Calculations on Pb2Ge3 (No. 12) with revTPSS yield a N(E) within ~0.2 eV of E_F of 0.165 states/eV per atom. With r²SCAN, we obtain for Hf3AuAl3Si2 (No. 189) a N(E) within ~0.2 eV of E_F of 0.489 states/eV per atom.